| formula | symmetry | case | method | remark | result |
|---|---|---|---|---|---|
| PbSnTe₂ | Cmmm, #65 | neutral Pb antisite on the Sn site (PbSn), biaxial ε∥ = -1% in (110) ({100} in cubic indices), 32 atoms/cell, μi from the pure elements | PET-MAD-S 1.6 (machine-learned potential) | - | formation energy -0.43 eV |
| CoPtGeSi | Pmn2₁, #31 | (100) face, 3.5-Å-thick slab | PBE | - | calculated band gap 0.00 eV |
| ordered PbSnS₁.₅Se₀.₅ | R3m, #160 | As at the S position (AsS) (next to 6 Sn), 1-in-12 replacement | LDA | doubtful: it includes the strain energy of another functional's geometry | substitution energy 1.04 eV |
| Cs₂HfF₆ | P3̄, #147 | - | PBEsol | - | lattice constant a 6.318 Å; lattice constant c 4.976 Å |
| Bi₂Te₂S | R3m, #160 | 2D form, 1L | PBE+D3(BJ) | - | cleavage energy 0.46 J/m² |
| ordered Hf₀.₅Zr₀.₅C | R3̄m, #166 | (101̄0) face, 4.8-Å-thick slab | PBE | - | mean distance to the nearest neighbour 2.159 Å; distance between the film's outermost nuclei 3.494 Å; shortest distance between two atoms 2.138 Å |
| ordered Ge₂.₅Si₀.₅C | R3m, #160 | Al at the Si position (AlSi), 1-in-4 replacement | PBEsol | - | density of states within about 0.4 eV of the Fermi level 0.162 states/eV per atom |
| Ru₂Ni₃PtAl₆ | Cm, #8 | - | PET-OMat-S (machine-learned potential) | - | volume 13.0 Å³ per atom |
| MgZn3O4 | Amm2 | (010) surface, 7.9 Å film | SevenNet-0 (machine-learned potential) | - | surface energy 2.42 J/m² |
| WMoO6 | Pm | neutral O vacancy (site 6 of 6), 32-atom cell | r2SCAN+rVV10 | doubtful | net spin moment of the cell 0.222 μB; largest spin moment on one atom 0.022 μB |
| B31 NiSi | - | (100) face, 5.1-Å-thick slab | PBEsol | - | density of states within about 0.2 eV of the Fermi level 0.739 states/eV per atom |
| Zr2SiGe | P21/m | - | r²SCAN | - | calculated band gap 0.00 eV |
| HfSiC₂ | P3m1, #156 | (112̄0) face, 8.4-Å-thick slab | WC | doubtful: it includes the strain energy of another functional's geometry | surface energy 1.63 J/m² |
| Ge3Si | R3m | (11-20) surface, 8.0 Å film, hydrogen-capped | PBE | - | ionization energy 4.53 eV |
| Zr₅AsSb₃ | P6₃/mcm, #193 | - | MACE-MPA-0 (machine-learned potential) | - | volume 21.4 Å³ per atom |
| MoGeSi | Pmn2₁, #31 | (100) face, 5.1-Å-thick slab | PBE | - | work function 4.57 eV |